Computed values

At the PBE+D2 level, TiSiO4 in Pmn21 shows a computed widest gap near the Fermi level of 1.679 eV and a computed gap between filled and empty levels of 1.679 eV. At the PET-OMAD-S (machine-learned potential) level, SnPbSTe in R3m, rhombohedral shows a lowest optical phonon at the zone centre (negative if imaginary) of 42.93 cm⁻¹. At the r²SCAN level, ordered Mg0.375Zn0.625S in Pm, monoclinic shows a lattice constant a of 6.718 Å, a lattice constant b of 3.875 Å and a lattice constant c of 12.70 Å. According to PBEsol, a free-standing 2D crystal of HfSSe in P3m1, trigonal (3-layer stack) has an electron affinity of 5.19 eV. At the PBEsol level, As substituting for Te (next to 1 Bi and 2 Sb) in a sheet of Bi2Sb2SeTe5 (20% As) shows a computed widest gap near the Fermi level of 0.619 eV and a computed gap between filled and empty levels of 0.000 eV. According to LDA, a free-standing 2D crystal of NbScP2Br2 in Pm, monoclinic (1 layer thick) (remark: doubtful) has an electron affinity of 4.92 eV. According to PBEsol, an In4Au(001) slab in Ccce, orthorhombic (12.8 Å thick) has a work function of 3.97 eV. At the PET-OMAD-S (machine-learned potential) level, AlRu2Ta in P4/mmm, tetragonal shows an energy of formation of -0.66 eV per atom. At the LDA level, Sb substituting for Te (next to 3 Mo) in MoVTe4 in P-6m2 (25% Sb) shows a density of states within about 0.4 eV of the Fermi level of 0.799 states/eV per atom, a spin polarisation near the Fermi level of -6.10 %, a net spin moment of the cell of 0.523 μB and a largest spin moment on one atom of 0.504 μB. At the rSCAN level, an ordered MgS0.75Te0.25(11-20) slab in P3m1, trigonal (6.2 Å thick) shows an electron affinity of 2.85 eV. According to PBE, Ni at the Pt position (next to 8 Fe, 2 Pd and 2 Pt) in PdPt3Fe4 in Cmmm, orthorhombic (8.33% Ni substitution) has a lattice constant a of 5.424 Å, a lattice constant b of 10.84 Å, a lattice constant c of 3.758 Å, a mean distance from the doped site to its 12 nearest neighbours of 2.651 Å and a change in volume per atom of -1.049 %. According to PBEsol, a VHfN2(11-20) slab in P-6m2, hexagonal (4.5 Å thick) has a density of states within about 0.2 eV of the Fermi level of 0.781 states/eV per atom.